Computed values

PET-OMat-S (machine-learned potential) predicts that Cu3Au-type VPt3 ((111)-plane biaxial strain: -1.5%, cell clamped out of plane) has an energy relative to the unstrained cell of 12.41 meV/atom and a mean in-plane stress, positive in tension of -9.461 GPa.

PBE+D3 gives PbSi4C5 [R3m] (biaxially strained by -1.2% in the (0001) plane) an energy relative to the unstrained cell of 5.332 meV/atom and a mean in-plane stress, positive in tension of -6.117 GPa.

MACE-MPA-0 (machine-learned potential) predicts that Sn2Ge3Te5 [C2/m] ([100], [010] shear strain component = +2.4%) has an energy relative to the unstrained cell of 2.672 meV/atom and a shear stress of 1.220 GPa.

MACE-MPA-0 (machine-learned potential) predicts that FeCoPdNi [Pmmm] (-2% uniaxial strain along [100]) has an energy relative to the unstrained cell of 2.261 meV/atom and a uniaxial stress, positive in tension of -2.757 GPa.

PW91 gives Si4GeC3 [P-43m] (-1% uniaxial strain parallel to [111]) an energy relative to the unstrained cell of 1.242 meV/atom and a uniaxial stress, positive in tension of -3.049 GPa.

MACE-MPA-0 (machine-learned potential) predicts that Ag2ZnSnTe4 [I-42m] (-3% uniaxial strain along [001]) has an energy relative to the unstrained cell of 1.803 meV/atom and a uniaxial stress, positive in tension of -0.552 GPa.

r²SCAN gives CaMg4Y [P-6m2] (-1.6% biaxial strain in the (0001) plane) (remark: doubtful: it includes the strain energy of another functional's geometry) an energy relative to the unstrained cell of 7.090 meV/atom.

MACE-MPA-0 (machine-learned potential) predicts that Si3Ge3N8 [R3] (+4.5% uniaxial strain along [0001]) has an energy relative to the unstrained cell of 23.38 meV/atom and a uniaxial stress, positive in tension of 15.04 GPa.

MACE-MPA-0 (machine-learned potential) gives Mg2ZnO3 [P-6m2] (+1.2% uniaxial strain along [1-100]) an energy relative to the unstrained cell of 0.415 meV/atom and a uniaxial stress, positive in tension of 0.984 GPa.

PBEsol predicts that SnSiO4 [Cmmm] (biaxially strained by +1% in the (010) plane) has an energy relative to the unstrained cell of 4.134 meV/atom and a mean in-plane stress, positive in tension of 6.891 GPa.

r²SCAN gives scandium tantalate [Pc] (biaxially strained by -1% in the (010) plane) an energy relative to the unstrained cell of 2.102 meV/atom and a mean in-plane stress, positive in tension of -2.550 GPa.

PET-OMAD-S (machine-learned potential) gives Cu6ZnGe [P-6m2] (biaxially strained by -1.6% in the (0001) plane) an energy relative to the unstrained cell of 4.562 meV/atom and a mean in-plane stress, positive in tension of -3.966 GPa.

PBE gives AgAlSSe [R3m] (biaxially strained by -1.5% in the (0001) plane) an energy relative to the unstrained cell of 2.857 meV/atom and a mean in-plane stress, positive in tension of -1.217 GPa.

PBEsol gives K2BaMgP2O8 [P-3m1] (-1% biaxial strain in the (0001) plane) an energy relative to the unstrained cell of 2.118 meV/atom and a mean in-plane stress, positive in tension of -2.252 GPa.

r²SCAN predicts that CaAuAs [P63/mmc] (biaxially strained by +2% in the (10-10) plane) has an energy relative to the unstrained cell of 5.667 meV/atom and a mean in-plane stress, positive in tension of 2.055 GPa.

Stillinger-Weber (force field) predicts that zinc-blende cadmium sulphide [F-43m] (biaxially strained by +0.75% in the (110) plane) has an energy relative to the unstrained cell of 1.160 meV/atom and a mean in-plane stress, positive in tension of 0.989 GPa.